In-Ga-Zn oxide (amorphous, 2:3:1 metal atomic ratio), O atom (bonded to 3 Ga; 3.05 Å from the defect) at an O vacancy holding two H (charge +2; as one H on metal and a hydroxyl; the missing O was bonded to 1 In, 2 Ga and 1 Zn; nearest metals Ga at 1.8 Å, Ga at 2.3 Å, In at 2.4 Å, Zn at 2.8 Å and Ga at 3.4 Å)
functional: r2SCAN
remark: not checked against measurements; a learned potential made the glass; without the cell's charged background, about 0.2 eV higher per unit of positive charge; with the core hole its sign may differ
initial-state O 1s core-level binding energy shift relative to the O average in the defect-free film: 1.24 eV
initial-state ΔBE(O 1s) vs. the same atom without the defect: 0.42 eV

In-Ga-O in the amorphous phase (In:Ga at. ratio 1:2), O atom (neighbours Ga at 1.91 Å (which has 4 O), Ga at 1.95 Å (4 O), In at 2.15 Å (5 O); 1.7 Å from the defect) at an O vacancy (charge +2; the missing O was bonded to 1 In and 2 Ga; nearest metals Ga at 1.8 Å, In at 2.1 Å, Ga at 2.6 Å, Ga at 3.2 Å and In at 3.3 Å)
functional: r2SCAN
remark: not checked against measurements; a learned potential made the glass; includes a lasting rearrangement of the glass; without the cell's charged background, about 0.2 eV higher per unit of positive charge; with the core hole its sign may differ
initial-state O 1s core-level binding energy shift relative to the O average in the defect-free film: 0.77 eV
initial-state ΔBE(O 1s) vs. the same atom without the defect: 0.90 eV